Calculated properties

| Formula | Symmetry | System | Method | Remark | Result |
|---|---|---|---|---|---|
| Al2Ti | Cmmm | interstitial Al, Al-Al dumbbell on Al's site, oriented about ⟨100⟩, with the a axis shorter than b | r2SCAN + dilute-defect thermodynamics with r2SCAN vibrations | not checked against measurements; uses lower magnetic states in which it wasn't relaxed | log10 of the equilibrium defect concentration per lattice site at 400 °C in the stoichiometric crystal -27.3; base-10 logarithm of the equilibrium number of defects per lattice site at 400 °C in off-stoichiometric material with 0.2 at.% excess aluminum -25.3; base-10 logarithm of the equilibrium number of defects per lattice site at 400 °C in off-stoichiometric material with 0.2 at.% excess titanium -29.2 |
| Al3Hf | I4/mmm, tetragonal | Al self-interstitial (Al_{i}), Al-Al split interstitial at an Al site, axis close to ⟨001⟩, Al3Ti-type (D0_22) structure | r2SCAN + dilute-defect thermodynamics with r2SCAN vibrations | not checked against measurements | log10 of the equilibrium defect concentration per lattice site at 400 °C in the stoichiometric crystal -7.5; base-10 logarithm of the equilibrium number of defects per lattice site at 400 °C in off-stoichiometric material with 0.2 at.% excess aluminum -4.2; base-10 logarithm of the equilibrium number of defects per lattice site at 400 °C in off-stoichiometric material with 0.2 at.% excess hafnium -8.8 |
| vanadium trialuminide (Al3V) | I4/mmm, tetragonal | vanadium self-interstitial, V-V dumbbell centred on the V sublattice, lowest-energy variant found, D0_22 (Al3Ti-type) | PBEsol + dilute-defect thermodynamics with r2SCAN vibrations | not checked against measurements | log10 of the equilibrium defect concentration per lattice site at 400 °C in the stoichiometric crystal -32.1; base-10 logarithm of the equilibrium number of defects per lattice site at 400 °C in off-stoichiometric material with 0.2 at.% excess aluminum -38.5; base-10 logarithm of the equilibrium number of defects per lattice site at 400 °C in off-stoichiometric material with 0.2 at.% excess vanadium -27.4 |
| titanium monosilicide (TiSi) | Pnma, orthorhombic | Ti vacancy (V_{Ti}) | r2SCAN + dilute-defect thermodynamics with r2SCAN vibrations | this method missed its lab check on diffusion in compounds; uses lower magnetic states in which it wasn't relaxed | log10 of the equilibrium defect concentration per lattice site at 400 °C in the stoichiometric crystal -16.4; base-10 logarithm of the equilibrium number of defects per lattice site at 400 °C in off-stoichiometric material with 0.2 at.% excess silicon -5.2; base-10 logarithm of the equilibrium number of defects per lattice site at 400 °C in off-stoichiometric material with 0.2 at.% excess titanium -26.9 |
| NiAl | Pm-3m | interstitial Al, Al-Al dumbbell on Al's site, oriented about ⟨01-1⟩ | PBEsol + dilute-defect thermodynamics with r2SCAN vibrations | not checked against measurements | log10 of the equilibrium defect concentration per lattice site at 400 °C in the stoichiometric crystal -37.4; base-10 logarithm of the equilibrium number of defects per lattice site at 400 °C in off-stoichiometric material with 0.2 at.% excess aluminum -34.4; base-10 logarithm of the equilibrium number of defects per lattice site at 400 °C in off-stoichiometric material with 0.2 at.% excess nickel -38.8 |
| Al3Ni | Pnma, orthorhombic | Ni vacancy (V_{Ni}) | RPBE + dilute-defect thermodynamics with r2SCAN vibrations | the same calculation in r2SCAN missed its lab check on diffusion in compounds | log10 of the equilibrium defect concentration per lattice site at 400 °C in the stoichiometric crystal -6.6; base-10 logarithm of the equilibrium number of defects per lattice site at 400 °C in off-stoichiometric material with 0.2 at.% excess aluminum -2.6; base-10 logarithm of the equilibrium number of defects per lattice site at 400 °C in off-stoichiometric material with 0.2 at.% excess nickel -9.6 |
| Mo3Al | Pm-3n, cubic | Mo-on-Al antisite defect (Mo_{Al}) | RPBE + dilute-defect thermodynamics with r2SCAN vibrations | not checked against measurements | log10 of the equilibrium defect concentration per lattice site at 400 °C in the stoichiometric crystal -8.4; base-10 logarithm of the equilibrium number of defects per lattice site at 400 °C in off-stoichiometric material with 0.2 at.% excess aluminum -14.2; base-10 logarithm of the equilibrium number of defects per lattice site at 400 °C in off-stoichiometric material with 0.2 at.% excess molybdenum -2.7 |
| AuAl | P21/m, monoclinic | Au self-interstitial (Au_{i}), mixed Au-Al dumbbell occupying the Al site, lowest-energy geometry found, β = 92° | RPBE + dilute-defect thermodynamics with r2SCAN vibrations | not checked against measurements | log10 of the equilibrium defect concentration per lattice site at 400 °C in the stoichiometric crystal -10.6; base-10 logarithm of the equilibrium number of defects per lattice site at 400 °C in off-stoichiometric material with 0.2 at.% excess aluminum -11.8; base-10 logarithm of the equilibrium number of defects per lattice site at 400 °C in off-stoichiometric material with 0.2 at.% excess gold -8.6 |
| palladium monosilicide (PdSi) | Pnma, orthorhombic | Si_Pd–Pd_i complex, most stable configuration found | RPBE + dilute-defect thermodynamics with r2SCAN vibrations | not checked against measurements | log10 of the equilibrium defect concentration per lattice site at 400 °C in the stoichiometric crystal -13.9; base-10 logarithm of the equilibrium number of defects per lattice site at 400 °C in off-stoichiometric material with 0.2 at.% excess palladium -17.4; base-10 logarithm of the equilibrium number of defects per lattice site at 400 °C in off-stoichiometric material with 0.2 at.% excess silicon -11.2 |
| ZrSi2 | Cmcm | Si on Zr's site | PBEsol + dilute-defect thermodynamics with r2SCAN vibrations | not checked against measurements | log10 of the equilibrium defect concentration per lattice site at 400 °C in the stoichiometric crystal -12.4; base-10 logarithm of the equilibrium number of defects per lattice site at 400 °C in off-stoichiometric material with 0.2 at.% excess silicon -2.8; base-10 logarithm of the equilibrium number of defects per lattice site at 400 °C in off-stoichiometric material with 0.2 at.% excess zirconium -33.2 |
| lanthanum disilicide (LaSi2) | I41/amd, tetragonal | Si vacancy (V_{Si}) | PBEsol + dilute-defect thermodynamics with r2SCAN vibrations | the same calculation in r2SCAN missed its lab check on diffusion in compounds | log10 of the equilibrium defect concentration per lattice site at 400 °C in the stoichiometric crystal -7.4; base-10 logarithm of the equilibrium number of defects per lattice site at 400 °C in off-stoichiometric material with 0.2 at.% excess lanthanum -2.2; base-10 logarithm of the equilibrium number of defects per lattice site at 400 °C in off-stoichiometric material with 0.2 at.% excess silicon -9.2 |
| Ni5Al3 | Cmmm, orthorhombic | Ni vacancy (V_{Ni}), Wyckoff multiplicity 4, point symmetry 2mm, axes chosen so that b > a | r2SCAN + dilute-defect thermodynamics with r2SCAN vibrations | this method missed its lab check on diffusion in compounds | log10 of the equilibrium defect concentration per lattice site at 400 °C in the stoichiometric crystal -8.2; base-10 logarithm of the equilibrium number of defects per lattice site at 400 °C in off-stoichiometric material with 0.2 at.% excess aluminum -7.7; base-10 logarithm of the equilibrium number of defects per lattice site at 400 °C in off-stoichiometric material with 0.2 at.% excess nickel -8.6 |